Computed values

Calculations on the initial uptake of bis(acetylacetonato)dicarbonylruthenium with no inhibitor on bare Ru(0001) versus amorphous Al2O3 with 7.2 OH per nm² (precursor at 10 Pa) with transition-state theory on optB88-vdW//r2SCAN+rVV10 (no better than guessing on published processes) (remark: r2SCAN+rVV10 missed its lab check on sticking probabilities; first steps on ideal surfaces, not a film's selectivity; one patch of a glass that a learned potential made; the limits are for a further step that takes 1 s or no time; the slab has a lower form; this approach missed its lab check on selectivity; uptake on Ru(0001) may be too high) yield a lower limit of the common logarithm of the Ru(0001)-to-Al$_{2}$O$_{3}$ uptake-rate ratio at 150 °C of 0.0 and an upper limit of log10 of the uptake rate on Ru(0001) over that on Al$_{2}$O$_{3}$ at 150 °C of 11.2.